{"compound": "Ga7P4As3", "space_group": "#146", "method": "r2SCAN", "remark": "doubtful: it includes the strain energy of another functional's geometry", "energy of formation [eV/atom]": -0.5}